Simulation summary

Within r2SCAN+rVV10, the band of the Si-O stretch of O bonded to Mo and Si (mixed with the Mo-O stretch of O bonded to Mo and Si; one mode per cell) at the reacting site after the step O-MoOCl3* + NH3 → O-MoOCl2(NH2)* + HCl (earlier: MoOCl4 binds at O-H and loses Cl as HCl) on hydroxylated (101) face of α-cristobalite SiO$_2$ with 4.9 OH nm⁻² present as single silanols (cell area 1.6 nm²) (remark: the product may have lower forms) is found to have an average length of the bonds undergoing the stretching vibration of 1.622 Å, a bond-parallel Cartesian force constant k$_∥$ between the two bonded atoms of 21.6 eV/Å² and a contribution of the assigned motion to the band of 48 %.
The band of the antisymmetric C-H stretch of CH3 bonded to Mo and Si (2 modes per cell) at the reacting site before the step Cl* + SiMe3* → SiMe3Cl (earlier: SiMe3Cl dissociates at its bond to Cl) on clean Mo(110) surface (cell area 1.1 nm²) was studied in r2SCAN+rVV10, where its average length of the bonds undergoing the stretching vibration equals 1.094 Å and its bond-parallel Cartesian force constant k$_∥$ between the two bonded atoms equals 30.3 eV/Å².